DFT results

Q: What does LAK on r2SCAN geometries give for a Zn atom (bonded to 4 O; 2.76 Å from the defect) at interstitial H (charge +1; as a hydroxyl; nearest metals Zn at 2.4 Å, In at 2.5 Å, Zn at 2.8 Å, Zn at 2.9 Å and Ga at 3.2 Å) in amorphous InGaZnO4 of low density (4.75 g/cm³) (remark: such values missed their lab check; a learned potential made the glass; includes a lasting rearrangement of the glass)?
A: The quadrupole coupling C_Q of ⁶⁷Zn is 23.7 MHz.